Simulation summary

Within r2SCAN, a sheet of Bi2SSeTe (-1.5% biaxial strain in its plane) is found to have an energy relative to the unstrained cell of 3.812 meV/atom and a mean in-plane stress, positive in tension of -1.369 N/m. SnGe2O6 in C2 was studied in PBE, where its volume equals 15.6 Å³ per atom. Within PBEsol, Al2PAs in R3m (-3% [0001] uniaxial strain) (remark: without LO-TO splitting) is found to have a highest zone-center phonon of 434 cm⁻¹. Within PET-OMat-S (machine-learned potential), Ta2Nb3N5 in P-6m2 (biaxially strained by -2.25% in the (0001) plane) is found to have an energy relative to the unstrained cell of 27.52 meV/atom and a mean in-plane stress, positive in tension of -18.20 GPa.